Relaxed structures from a DFT study of Mg on C's site next to O on C's site in C (Fd-3m)

They can include metastable forms, forms that only their symmetry keeps from distorting, and reference structures, such as a clean host or a free molecule. Many lattices were held, and may come from another functional. Learned potentials proposed many of the starting structures, and made any amorphous part.

A supercell with the defect (94 C, 1 Mg and 1 O atoms, net moment 2 μB), relaxed in r2SCAN:
96
Lattice="-7.1196 3.5598 3.5598 -7.1196 -5.3397 1.7799 0 1.7799 8.8994" pbc="T T T"
C -4.005 -2.241 1.336
C -2.199 -0.505 1.33
C -6.681 -4.893 2.236
C -4.899 -3.11 2.243
C -3.113 -1.366 2.23
C -4.917 0.293 2.246
C -1.353 0.443 2.211
C -7.57 -4.008 3.121
C -5.788 -2.233 3.125
C -4.009 -0.495 3.14
C -7.542 -0.433 3.109
C -5.749 1.34 3.089
C -2.216 1.36 3.118
C -6.674 -3.125 4.016
C -8.422 -1.306 4.006
C -4.893 -1.35 4.013
C -6.648 0.441 3.993
C -3.122 0.454 3.995
C -8.444 2.195 4.013
C -4.879 2.229 3.996
C -10.084 -2.92 4.148
C -11.112 -2.185 4.914
C -7.549 -2.223 4.899
C -4.007 -2.209 4.882
C -5.769 -0.453 4.887
C -9.331 -0.436 4.897
C -2.223 -0.437 4.884
C -7.542 1.323 4.885
C -4 1.336 4.889
C -5.781 3.113 4.892
C -8.436 -3.115 5.804
C -10.232 -1.305 5.81
C -6.665 -1.336 5.783
C -3.11 -1.325 5.775
C -8.442 0.442 5.782
C -4.894 0.436 5.771
C -1.334 0.45 5.782
C -6.673 2.221 5.776
C -3.118 2.228 5.788
C -7.556 -4.006 6.683
C -9.341 -2.22 6.681
C -5.775 -2.223 6.675
C -7.554 -0.451 6.664
C -4.001 -0.452 6.66
C -11.122 -0.434 6.691
C -9.339 1.323 6.674
C -5.78 1.312 6.652
C -2.23 1.332 6.673
C -7.585 3.118 6.655
C -3.117 0.421 7.546
C -6.699 -3.086 7.578
C -12.015 -1.338 7.572
C -8.457 -1.323 7.557
C -4.896 -1.337 7.559
C -10.236 0.447 7.57
C -6.679 0.435 7.556
C -8.463 2.221 7.559
C -4.916 2.202 7.552
C -6.688 3.98 7.56
C -9.332 -0.452 8.438
C -5.792 -0.458 8.447
C -4.014 1.28 8.424
C -5.9 2.996 8.364
C -11.129 -2.226 8.461
C -7.599 -2.196 8.458
C -12.896 -0.455 8.465
C -7.587 1.307 8.452
C -0.466 1.33 8.482
C -10.227 -1.318 9.332
C -8.465 0.436 9.339
C -4.907 0.409 9.335
C -11.99 0.462 9.333
C -3.093 2.068 9.318
C -6.703 2.193 9.321
C -8.476 -3.119 9.357
C -6.691 -1.331 9.35
C -10.974 -0.287 10.105
C -7.583 -0.455 10.236
C -5.814 1.278 10.223
C -9.308 1.373 10.232
C -7.558 3.122 10.227
C -9.373 -2.228 10.257
C -5.791 -2.196 10.262
O -3.934 2.667 10.296
C -8.469 -1.342 11.138
C -6.693 0.419 11.127
C -10.192 0.497 11.093
C -8.43 2.244 11.117
C -6.69 4.022 11.135
Mg -11.865 -1.35 11.311
C -9.317 -0.402 12.016
C -11.115 1.349 12.006
C -9.335 3.106 12.009
C -13.087 -0.251 12.185
C -12.023 0.488 12.928
C -10.23 2.223 12.903

A supercell with the defect (94 C, 1 Mg and 1 O atoms, net moment 2 μB), relaxed in HSE06:
96
Lattice="-7.1196 3.5598 3.5598 -7.1196 -5.3397 1.7799 0 1.7799 8.8994" pbc="T T T"
C -4.005 -2.241 1.336
C -2.2 -0.505 1.331
C -6.681 -4.893 2.236
C -4.899 -3.109 2.244
C -3.113 -1.367 2.231
C -4.912 0.293 2.241
C -1.353 0.443 2.211
C -7.57 -4.008 3.121
C -5.788 -2.233 3.125
C -4.008 -0.496 3.14
C -7.541 -0.432 3.109
C -5.748 1.339 3.089
C -2.215 1.359 3.119
C -6.674 -3.125 4.016
C -8.421 -1.305 4.006
C -4.893 -1.35 4.013
C -6.647 0.442 3.992
C -3.121 0.453 3.995
C -8.444 2.195 4.012
C -4.878 2.229 3.996
C -10.082 -2.918 4.149
C -11.112 -2.183 4.916
C -7.549 -2.223 4.899
C -4.007 -2.209 4.882
C -5.769 -0.453 4.886
C -9.331 -0.435 4.897
C -2.223 -0.437 4.884
C -7.541 1.323 4.885
C -4 1.336 4.889
C -5.781 3.113 4.892
C -8.436 -3.115 5.803
C -10.232 -1.304 5.811
C -6.665 -1.336 5.783
C -3.11 -1.325 5.775
C -8.441 0.442 5.782
C -4.893 0.435 5.77
C -1.333 0.45 5.782
C -6.673 2.221 5.776
C -3.118 2.227 5.788
C -7.556 -4.007 6.683
C -9.341 -2.22 6.681
C -5.775 -2.223 6.674
C -7.554 -0.451 6.664
C -4.001 -0.452 6.66
C -11.123 -0.434 6.692
C -9.339 1.323 6.674
C -5.78 1.312 6.651
C -2.23 1.331 6.673
C -7.585 3.118 6.654
C -3.116 0.421 7.546
C -4.917 2.199 7.55
C -6.7 -3.085 7.576
C -12.015 -1.338 7.572
C -8.457 -1.323 7.557
C -4.895 -1.336 7.559
C -10.236 0.447 7.57
C -6.679 0.435 7.556
C -8.463 2.22 7.558
C -6.69 3.98 7.557
C -9.334 -0.453 8.439
C -5.792 -0.459 8.447
C -4.016 1.28 8.424
C -5.902 2.994 8.364
C -11.13 -2.226 8.461
C -7.6 -2.196 8.459
C -12.897 -0.456 8.465
C -7.589 1.305 8.452
C -0.466 1.33 8.482
C -10.226 -1.319 9.331
C -6.691 -1.331 9.35
C -8.466 0.435 9.339
C -4.907 0.409 9.335
C -11.99 0.464 9.332
C -3.097 2.069 9.322
C -6.706 2.189 9.321
C -8.476 -3.119 9.358
C -10.973 -0.284 10.107
C -7.583 -0.455 10.236
C -5.815 1.277 10.222
C -9.307 1.375 10.231
C -7.558 3.121 10.226
C -9.374 -2.229 10.258
C -5.792 -2.195 10.263
O -3.934 2.661 10.297
C -8.469 -1.341 11.138
C -6.693 0.419 11.127
C -10.189 0.501 11.095
C -8.43 2.244 11.117
C -6.69 4.02 11.136
Mg -11.868 -1.352 11.31
C -9.315 -0.399 12.016
C -11.114 1.351 12.006
C -9.335 3.107 12.009
C -13.091 -0.243 12.192
C -12.021 0.491 12.93
C -10.23 2.224 12.903

A supercell with the defect (94 C, 1 Mg and 1 O atoms, net moment 2 μB), relaxed in PBEsol:
96
Lattice="-7.1196 3.5598 3.5598 -7.1196 -5.3397 1.7799 0 1.7799 8.8994" pbc="T T T"
C -4.006 -2.241 1.337
C -2.2 -0.506 1.334
C -6.683 -4.893 2.236
C -4.901 -3.107 2.246
C -3.115 -1.366 2.232
C -4.918 0.297 2.249
C -1.354 0.444 2.212
C -7.571 -4.007 3.121
C -5.789 -2.231 3.126
C -4.008 -0.494 3.142
C -7.543 -0.433 3.11
C -5.752 1.342 3.092
C -2.217 1.359 3.119
C -6.676 -3.123 4.015
C -8.424 -1.307 4.007
C -4.894 -1.349 4.014
C -6.648 0.441 3.994
C -3.121 0.453 3.996
C -8.447 2.195 4.016
C -4.88 2.229 3.997
C -10.088 -2.924 4.148
C -11.115 -2.184 4.915
C -7.55 -2.223 4.899
C -4.006 -2.208 4.881
C -5.77 -0.453 4.888
C -9.332 -0.436 4.897
C -2.222 -0.437 4.886
C -7.542 1.322 4.886
C -4 1.336 4.889
C -5.781 3.114 4.892
C -8.436 -3.115 5.804
C -10.232 -1.305 5.81
C -6.664 -1.337 5.784
C -3.111 -1.326 5.776
C -8.441 0.442 5.782
C -4.893 0.434 5.77
C -1.332 0.449 5.783
C -6.673 2.221 5.776
C -3.116 2.226 5.786
C -5.78 1.31 6.649
C -7.554 -4.005 6.686
C -9.34 -2.219 6.68
C -5.778 -2.227 6.679
C -7.553 -0.451 6.664
C -4.001 -0.455 6.661
C -11.123 -0.433 6.691
C -9.338 1.324 6.674
C -2.229 1.331 6.673
C -7.584 3.118 6.654
C -3.116 0.42 7.546
C -4.91 2.199 7.547
C -6.701 -3.086 7.586
C -12.015 -1.338 7.569
C -8.456 -1.321 7.555
C -4.897 -1.339 7.56
C -10.235 0.449 7.569
C -6.677 0.436 7.557
C -8.461 2.222 7.56
C -6.687 3.986 7.558
C -5.899 2.989 8.344
C -5.793 -0.459 8.448
C -9.325 -0.45 8.43
C -4.014 1.279 8.424
C -11.126 -2.227 8.455
C -7.6 -2.198 8.458
C -12.898 -0.453 8.461
C -7.583 1.311 8.45
C -0.47 1.328 8.486
C -10.221 -1.32 9.323
C -8.462 0.437 9.339
C -4.907 0.41 9.336
C -11.996 0.462 9.33
C -3.093 2.069 9.319
C -6.696 2.2 9.329
C -8.476 -3.12 9.358
C -6.691 -1.332 9.351
C -10.964 -0.286 10.078
C -7.583 -0.455 10.237
C -5.813 1.28 10.225
C -9.31 1.37 10.231
C -7.556 3.125 10.231
C -9.374 -2.229 10.257
C -5.791 -2.193 10.266
O -3.933 2.669 10.298
C -8.47 -1.342 11.137
C -6.694 0.42 11.128
C -10.198 0.492 11.099
C -8.431 2.242 11.119
C -6.695 4.029 11.144
Mg -11.857 -1.34 11.301
C -9.32 -0.406 12.017
C -11.12 1.345 12.009
C -9.336 3.105 12.01
C -13.079 -0.263 12.185
C -12.031 0.489 12.935
C -10.232 2.221 12.903

A supercell with the defect (94 C, 1 Mg and 1 O atoms, net moment 2 μB), relaxed in RPBE:
96
Lattice="-7.1196 3.5598 3.5598 -7.1196 -5.3397 1.7799 0 1.7799 8.8994" pbc="T T T"
C -4.006 -2.241 1.337
C -2.2 -0.505 1.333
C -6.682 -4.893 2.236
C -4.9 -3.108 2.245
C -3.114 -1.366 2.231
C -1.353 0.444 2.212
C -4.92 0.296 2.25
C -7.571 -4.008 3.121
C -5.789 -2.231 3.126
C -4.008 -0.494 3.141
C -7.543 -0.433 3.11
C -5.752 1.341 3.092
C -2.216 1.359 3.12
C -6.675 -3.124 4.015
C -8.423 -1.307 4.007
C -4.894 -1.35 4.014
C -6.648 0.441 3.994
C -3.121 0.453 3.996
C -8.446 2.195 4.015
C -4.88 2.229 3.996
C -10.086 -2.922 4.149
C -11.115 -2.184 4.915
C -7.55 -2.223 4.899
C -4.006 -2.209 4.881
C -5.77 -0.453 4.888
C -9.332 -0.436 4.897
C -2.222 -0.437 4.885
C -7.542 1.322 4.886
C -4 1.336 4.889
C -5.781 3.113 4.892
C -8.436 -3.115 5.804
C -10.232 -1.305 5.81
C -6.664 -1.337 5.784
C -3.111 -1.326 5.776
C -8.441 0.442 5.782
C -4.893 0.435 5.77
C -1.333 0.449 5.783
C -6.673 2.221 5.776
C -3.117 2.226 5.787
C -5.78 1.31 6.649
C -7.554 -4.005 6.686
C -9.34 -2.22 6.68
C -5.778 -2.226 6.678
C -7.553 -0.451 6.664
C -4.001 -0.454 6.661
C -11.123 -0.433 6.691
C -9.338 1.324 6.674
C -2.229 1.331 6.673
C -7.584 3.118 6.654
C -3.116 0.42 7.546
C -4.912 2.2 7.548
C -6.701 -3.086 7.584
C -12.015 -1.338 7.57
C -8.457 -1.321 7.555
C -4.897 -1.339 7.56
C -10.235 0.448 7.57
C -6.677 0.435 7.557
C -8.461 2.222 7.559
C -6.687 3.985 7.558
C -5.9 2.99 8.348
C -5.792 -0.459 8.448
C -9.327 -0.45 8.432
C -4.014 1.28 8.424
C -11.127 -2.227 8.456
C -7.599 -2.198 8.458
C -12.898 -0.454 8.462
C -7.584 1.31 8.45
C -0.469 1.329 8.485
C -10.223 -1.32 9.325
C -8.463 0.436 9.339
C -4.907 0.41 9.336
C -11.995 0.462 9.331
C -3.091 2.07 9.316
C -6.697 2.198 9.328
C -8.476 -3.12 9.357
C -6.691 -1.332 9.351
C -10.966 -0.286 10.085
C -7.583 -0.455 10.237
C -5.813 1.28 10.224
C -9.31 1.371 10.231
C -7.556 3.124 10.23
C -9.373 -2.229 10.257
C -5.791 -2.194 10.265
O -3.93 2.676 10.3
C -8.47 -1.342 11.137
C -6.694 0.42 11.127
C -10.197 0.492 11.098
C -8.431 2.243 11.118
C -6.693 4.027 11.142
Mg -11.863 -1.342 11.298
C -9.319 -0.405 12.017
C -11.119 1.346 12.009
C -9.336 3.105 12.01
C -13.08 -0.261 12.184
C -12.029 0.488 12.933
C -10.231 2.221 12.903
